Simulation summary

UCoGe [#62] | r²SCAN | resistivity times mean free path along worst axis 45.0 ×10⁻¹⁶ Ω m² | spin polarisation of current -50 %
Ti₂CSb [#166] | r²SCAN | resistivity times mean free path along worst axis 18.5 ×10⁻¹⁶ Ω m²